{"compound": "N vacancy near the Si3N4/polar-Al0.25Ga0.75N interfaces", "system": "5.0 Å into amorphous Si3N4 from interface 1 (metal-polar Al0.25Ga0.75N(0001)/Si3N4), site bonded to 3 Si", "method": "HSE06", "remark": "one site in one model; a metastable level; includes a wider rearrangement of the stack; the carrier is trapped on other atoms nearby; its rebonding leaves an atom further out short of a bond; this method missed its lab check", "trap energy E_T − E_V for the +3/+2 transition, with respect to the Al0.25Ga0.75N valence band [eV]": 1.38, "CTL (+3/+2) depth below the Al0.25Ga0.75N CBM [eV]": 2.34, "(+3/+2) charge transition level above the a-Si3N4 VBM [eV]": 0.84, "thermodynamic transition level (+3/+2), energy below the conduction band minimum of amorphous Si3N4 [eV]": 3.60}
{"compound": "NH2-treated Ga dangling bond (N3 back-bonded) near the SiO2/Al0.25Ga0.75N interface on the polar faces", "system": "depth 0.6 Å in Al0.25Ga0.75N from interface 1 between metal-polar (0001) Al0.25Ga0.75N and SiO2", "method": "r²SCAN", "remark": "one site in one model; one charge is only metastable; a lower structure may be missing; the passivant also bonds to other atoms; its depth differs with its charge; the same calculation in HSE06 missed its lab check", "trap energy E_T − E_V for the +1/0 transition, with respect to the Al0.25Ga0.75N valence band [eV]": -0.06}
{"compound": "(V_N + 2H) defect near the interface of Al2O3 with the Al0.25Ga0.75N(0001) substrate", "system": "distance from interface 1 1.5 Å, within Al0.25Ga0.75N, (0001) Ga-face in contact with Al2O3", "method": "HSE06", "remark": "one site in one model; the passivant doesn't stay bonded at the defect; the defect moves or rebonds away from this site; an unsure charge correction; its depth differs with its charge; this method missed its lab check", "trap energy E_T − E_V for the +5/+3 transition, with respect to the Al0.25Ga0.75N valence band [eV]": 1.72}